DFT results

compound	space group	functional	result
CoGe3Zr	Pbcm, No. 57	r2SCAN meta-GGA	average Bader charge of Zr 1.53 e; average Bader charge of Co -0.28 e; average Bader charge of Ge -0.42 e
Ge2MgNi	Cmcm, No. 63	r2SCAN meta-GGA	average Bader charge of Mg 1.61 e; average Bader charge of Ni -0.75 e; average Bader charge of Ge -0.43 e